First-principles data

With r2SCAN+U, we obtain for MnNbCl₆ (P3̄1c) a formation energy of -1.5 eV/atom.